Computed values

Calculations on the process e⁻ + CrO2(OH)2 → CrO2(OH) + OH⁻ (dissociative attachment, gas phase) with CCSD(T)//ωB97X-D3(BJ) (remark: not checked against measurements; some of this molecule's thresholds have a large triples correction; spin-contaminated) yield a thermodynamic threshold energy at 0 K of 2.05 eV.
With r2SCAN-D4//ωB97X-D3(BJ), we obtain for the reaction Rh(C2H4)(CO)(g) + e⁻ → Rh(CO)(g) + C2H4⁺(g) + 2e⁻ (remark: not checked against measurements) a thermodynamic threshold energy at 0 K of 11.79 eV.
Calculations on the gas-phase dissociative electron attachment e⁻ + Ru(PhEt)(cod) → Ru(PhEt)⁻ + cod (PhEt: ethylbenzene, cod: 1,5-cyclooctadiene) with r2SCAN-D4//ωB97X-D3(BJ) (remark: not checked against measurements) yield a thermodynamic threshold energy at 0 K of 3.24 eV.
With CCSD(T)//ωB97X-D3(BJ), we obtain for the gas-phase dissociative electron attachment e⁻ + TeMe(SiH3) → Te(SiH3)⁻ + CH3 (remark: not checked against measurements) a thermodynamic threshold energy at 0 K of -0.20 eV.
Calculations on the reaction CrO2H2(g) + e⁻ → Cr(O)H2⁺(g, rearranged) + O⁻(g) + e⁻ with ωB97M-V//ωB97X-D3(BJ) (remark: not checked against measurements; unsure, as CCSD(T) disagrees; the double hybrid and the other functionals disagree) yield a thermodynamic threshold energy at 0 K of 10.97 eV.
With r2SCAN-D4//ωB97X-D3(BJ), we obtain for the gas-phase dissociative electron attachment e⁻ + TiCl3(OMe) → TiCl3⁻ + OCH3 (remark: not checked against measurements) a thermodynamic threshold energy at 0 K of 2.32 eV.
With ωB97M-V//ωB97X-D3(BJ), we obtain for the electron-attachment-induced cleavage of vapor-phase SiH2FBr into neutral SiHFBr and the atomic hydrogen anion (remark: not checked against measurements) a thermodynamic threshold energy at 0 K of 3.19 eV.
Calculations on the gas-phase dissociative electron attachment e⁻ + CBr2I → CBr2⁻ + I with r2SCAN-D4//ωB97X-D3(BJ) (remark: not checked against measurements) yield a thermodynamic threshold energy at 0 K of -0.24 eV.
With PBE0-D3(BJ)//ωB97X-D3(BJ), we obtain for the gas-phase dissociative electron attachment e⁻ + EtNH2 → CH3CHNH2⁻ + H (parent molecule: ethylamine) (remark: not checked against measurements) a thermodynamic threshold energy at 0 K of 4.30 eV.
Calculations on the gas-phase dissociative electron attachment e⁻ + ZrF4(NHMe2) → ZrF4⁻ + HNMe2 with r2SCAN-D4//ωB97X-D3(BJ) (remark: not checked against measurements) yield a thermodynamic threshold energy at 0 K of 0.54 eV.
With CCSD(T)//ωB97X-D3(BJ), we obtain for gas-phase negative ion formation via e⁻ + POBr3 → PBr3⁻ + O (remark: not checked against measurements) a thermodynamic threshold energy at 0 K of 3.41 eV.
With PBE0-D3(BJ)//ωB97X-D3(BJ), we obtain for gas-phase negative ion formation via e⁻ + VOCl → VCl⁻ + O (remark: not checked against measurements) a thermodynamic threshold energy at 0 K of 5.26 eV.